rhombohedral ordered BaGa₀.₅Al₀.₅ (R3m), +3% biaxial strain in the (0001) plane
functional: SCAN
remark: doubtful
mean Fermi velocity: 2.522 10⁵ m/s

rhombohedral SrCO₃ (R3m)
functional: r2SCAN
lowest optical phonon at the zone centre (negative if imaginary): 138.6 cm⁻¹
mean electronic relative permittivity: 2.717
long-wavelength refractive index (mean over directions): 1.648
birefringence (extraordinary less ordinary index): -0.185
experiment: SrCO3 (Pnma): refractive index 1.61 (at 589 nm); SrCO3 (strontianite, Pnma): size of the birefringence 0.148 (at 589 nm)